{"compound": "Mg2Pt5Au", "space_group": "Pbam", "system": "neutral Mg on the Pt site (site 2 of 3), 32-atom supercell", "method": "DFT (PBEsol)", "electronic DOS in a window of about ±0.4 eV centered on the Fermi energy [states/eV per atom]": 0.666}
{"compound": "L12 AuCu3", "system": "Y substitutional on Au, sublattice concentration 1/8", "method": "vdW-DF3-opt1", "electronic DOS in a window of about ±0.4 eV centered on the Fermi energy [states/eV per atom]": 0.320}